When Y3Si5ON9 (Pbcm) is calculated with r2SCAN shifted to the HSE06 gap, the refractive index at long wavelengths is 2.10, the electronic permittivity is 4.39, the refractive index at 589 nm is 2.14, the birefringence at long wavelengths is 0.027, the birefringence at 589 nm is 0.033 and the Abbe number is 35.
We ran r2SCAN+rVV10 on Ag3TeS3Cl (R3m) and found that its electron mass (in the ab plane) is 0.34 m_e and its electron mass (along c) is 0.56 m_e.